At the rev-vdW-DF2 level, orthorhombic ZnYC (space group Cmcm) shows a mass per unit volume of 5.92 g/cc, an energy relative to competing phases of 219 meV atom⁻¹ and a density of states at the Fermi energy of 0.45 per eV per atom.

At the r2SCAN level, LaFeRhSi2 (space group P4/nmm) (no spin) shows a mass per unit volume of 6.92 g/cc, a cohesive energy per atom of 5.46 eV/atom and a density of states at the Fermi energy of 0.522 per eV per atom.

According to r2SCAN, monoclinic NbAg3La2Ca3F18 (space group Pm) has a mass per unit volume of 5.34 g/cc, an energy relative to competing phases of 187 meV atom⁻¹ and a cohesive energy per atom of 5.08 eV/atom.

At the r2SCAN level, Bi25O38 (space group P1) shows a mass per unit volume of 8.81 g/cc, an energy relative to competing phases of 29 meV atom⁻¹ and a cohesive energy per atom of 3.87 eV/atom.

According to r2SCAN, NaPrSe2 (space group R-3m) has a mass per unit volume of 4.81 g/cc and an energy relative to competing phases of -79 meV atom⁻¹.

At the PBEsol level, orthorhombic In2NiCa (space group Cmcm) shows a mass per unit volume of 6.58 g/cc, an energy relative to competing phases of -26 meV atom⁻¹ and a density of states at the Fermi energy of 0.48 per eV per atom.

At the r2SCAN level, tetragonal Hf2Ba3O7 (space group I4/mmm) shows a mass per unit volume of 7.70 g/cc, an energy relative to competing phases of -1 meV atom⁻¹ and a cohesive energy per atom of 6.75 eV/atom.

According to r2SCAN, TaFePt6 (space group P4/mmm) has a mass per unit volume of 19.21 g/cc, an energy relative to competing phases of 62 meV atom⁻¹, a cohesive energy per atom of 6.30 eV/atom and a density of states at the Fermi energy of 0.44 per eV per atom.

According to r2SCAN, monoclinic Zr6As2O (space group C2/m) has a mass per unit volume of 7.11 g/cc, an energy relative to competing phases of 38 meV atom⁻¹, a cohesive energy per atom of 6.06 eV/atom and a density of states at the Fermi energy of 0.54 per eV per atom.

At the r2SCAN level, CuGeAsS (space group Pmm2) shows a mass per unit volume of 4.98 g/cc, a cohesive energy per atom of 3.56 eV/atom and a density of states at the Fermi energy of 0.197 per eV per atom.

At the r²SCAN+rVV10 level, cubic BiPtSc (space group F-43m) shows a mass per unit volume of 11.04 g/cc, a cohesive energy per atom of 5.31 eV/atom and a density of states at the Fermi energy of 0.007 per eV per atom.

At the r²SCAN+rVV10 level, monoclinic AuAgTeSe3 (space group P21/m) shows a mass per unit volume of 7.43 g/cc, an energy relative to competing phases of 36 meV atom⁻¹ and a cohesive energy per atom of 3.00 eV/atom.